Crystal; Space group; Functional; Result
tetragonal MgPd2Sn; No. 123; r2SCAN; "imaginary dielectric function ε_2 (interband only) at 3 eV 8.4; imaginary dielectric function ε_2 (interband only) at 5 eV 6.8"
orthorhombic LaCu2Ga5; No. 71; r2SCAN; "imaginary dielectric function ε_2 (interband only) at 0.5 eV 77; imaginary dielectric function ε_2 (interband only) at 0.75 eV 53; imaginary dielectric function ε_2 (interband only) at 1 eV 39; imaginary dielectric function ε_2 (interband only) at 1.25 eV 40; imaginary dielectric function ε_2 (interband only) at 1.5 eV 40; imaginary dielectric function ε_2 (interband only) at 2 eV 34"
monoclinic BiCu2Se3; No. 12; r²SCAN+rVV10; "imaginary dielectric function ε_2 (interband only) at 3 eV 12; imaginary dielectric function ε_2 (interband only) at 5 eV 8.0"
Sr2Au3Sn; Pmm2; r2SCAN; "imaginary dielectric function ε_2 (interband only) at 3 eV 5.7; imaginary dielectric function ε_2 (interband only) at 5 eV 5.9"
orthorhombic Pt3Bi2; No. 72; r2SCAN; "imaginary dielectric function ε_2 (interband only) at 3 eV 16; imaginary dielectric function ε_2 (interband only) at 5 eV 8.9"
tetragonal SrCaFeO4; No. 107; r²SCAN+U; "imaginary dielectric function ε_2 (interband only) at 3 eV 5.9; imaginary dielectric function ε_2 (interband only) at 5 eV 0.82"
monoclinic Pd7Cu3; No. 12; r2SCAN; "imaginary dielectric function ε_2 (interband only) at 0.5 eV 96; imaginary dielectric function ε_2 (interband only) at 0.75 eV 58; imaginary dielectric function ε_2 (interband only) at 1 eV 40; imaginary dielectric function ε_2 (interband only) at 1.25 eV 31; imaginary dielectric function ε_2 (interband only) at 1.5 eV 25; imaginary dielectric function ε_2 (interband only) at 2 eV 17"
Ta5W5Mo2; C2/m; r2SCAN; "imaginary dielectric function ε_2 (interband only) at 0.5 eV 65; imaginary dielectric function ε_2 (interband only) at 0.75 eV 57; imaginary dielectric function ε_2 (interband only) at 1 eV 36; imaginary dielectric function ε_2 (interband only) at 1.25 eV 31; imaginary dielectric function ε_2 (interband only) at 1.5 eV 27; imaginary dielectric function ε_2 (interband only) at 2 eV 22"